Simulation summary

We ran r²SCAN+rVV10 with HSE06 band edges on a barium-site vacancy (V(Ba)) in Ba2OSe (Pmn2_1, no. 31) (at (0, 0.07, 0) on Wyckoff site 2a, growth optimized to form this defect) and found that its formation energy with Fermi level in mid gap is 0.33 eV.
We ran r²SCAN+rVV10 with HSE06 band edges on a nitrogen atom occupying a tellurium lattice site (N(Te)) in tetradymite (Bi2Te2S) (R-3m, no. 166) (in the growth limit that most favours this defect) and found that its formation energy with Fermi level in mid gap is 3.05 eV.
We ran r²SCAN with HSE06 band edges on an oxygen-site vacancy (V(O)) in GaAlO3 (Pna2_1, no. 33) (at (0.15, 0.83, 0.82) on Wyckoff site 4a, growth optimized to form this defect) (remark: further charges may be stable) and found that its formation energy with Fermi level in mid gap is 0.90 eV.
When a carbon atom occupying an oxygen lattice site (C(O)) in Ca4P6O19 (P-1, no. 2) (Wyckoff 2i, x = 0.39, y = 0.73, z = 0.72, growth conditions giving the defect its lowest formation energy) is calculated with r²SCAN with HSE06 band edges, the formation energy with Fermi level in mid gap is 3.08 eV.